Simulation summary

When a single Sb_Ni substitutional defect in the first atomic layer of ferromagnetic Ni(111) is calculated with rev-vdW-DF2, the height of Sb above the clean surface's top atoms is 0.58 Å, the displacement of Sb from the lattice site is 0.58 Å, the distance from Sb to the nearest Ni is 2.57 Å, the Bader charge of Sb is 0.25 e, the change in the slab's magnetic moment is -2.0 μB and the largest displacement of a host atom is 0.04 Å.
We ran rev-vdW-DF2 on Si-terminated hexagonal MoSi$_2$(10$\bar{1}$1) with Sb in place of one Si atom in the top plane and found that its height of Sb above the clean surface's top atoms is 0.39 Å, its displacement of Sb from the lattice site is 0.39 Å, its distance from Sb to the nearest Si is 2.64 Å, its distance from Sb to the nearest Mo is 2.85 Å, its Bader charge of Sb is 0.00 e and its largest displacement of a host atom is 0.16 Å.
When Sb in place of one Ru atom 4.4 Å below the Ru(10-11) surface is calculated with rev-vdW-DF2, the height of Sb above the clean surface's top atoms is -4.34 Å, the displacement of Sb from the lattice site is 0.04 Å, the distance from Sb to the nearest Ru is 2.70 Å, the Bader charge of Sb is 0.48 e and the largest displacement of a host atom is 0.13 Å.